According to r²SCAN, Y2Rh2Cu [C2/c, #15] has a minimum rhodium–copper bond distance d_min of 2.54 Å and a minimum yttrium–rhodium bond distance d_min of 2.83 Å.